(011) orthorhombic Tl3In2O5(OH)5 surface (Pmn2_1) / r2SCAN+rVV10 (remark: may be polar) / E_surf: 1.15 J/m2
rhombohedral lithium beryllium phosphate (LiBePO4) (R3), (3-1-21) facet / DFT (r2SCAN) / E_surf: 1.09 J/m2
(111) L12 Fe3Ge surface / DFT (r2SCAN) / E_surf: 1.79 J/m2
(100) tetragonal Nb4CrC4 surface (I4/m), spin-restricted / DFT-PBEsol / E_surf: 2.71 J/m2
(10-11) trigonal NaBaAsO4 surface (P3m1) / DFT (r2SCAN) / E_surf: 0.61 J/m2
trigonal lithium silicofluoride (Li2SiF6) (P321), (10-12) facet / DFT (r2SCAN) / E_surf: 0.43 J/m2
tetragonal manganese bismuthide (MnBi) (P4/nmm), (211) facet / r2SCAN+rVV10 / E_surf: 0.26 J/m2
(011) monoclinic BiSbCl8 surface (P2_1/c) / r2SCAN+rVV10 / E_surf: 0.09 J/m2
Cr5B3 (I4/mcm), (001) surface, no spin / DFT (r2SCAN) / E_surf: 3.61 J/m2
(110) orthorhombic MgHgGe surface (Pnma) / r2SCAN+rVV10 (remark: perhaps lowered by a distortion) / E_surf: 0.54 J/m2
Na4Ga2S5 (P21/c), (010) surface / DFT (r2SCAN) / E_surf: 0.38 J/m2
orthorhombic bismuth cobaltate (BiCoO3) (Pnma), (010) facet, spin-restricted / DFT (r2SCAN) (remark: may be polar) / E_surf: 1.09 J/m2
(111) monoclinic Lu5Cu3O12 surface (Pc) / r2SCAN+U / E_surf: 1.21 J/m2
(321) tetragonal Fe3CoAl4 surface (I4/mmm) / DFT (r2SCAN) / E_surf: 2.23 J/m2
(210) tetragonal Zr3NbFe8 surface (P-4m2) / r2SCAN+rVV10 / E_surf: 2.82 J/m2
(110) tetragonal MnCo3 surface (P4/mmm) / DFT (r2SCAN) / E_surf: 2.60 J/m2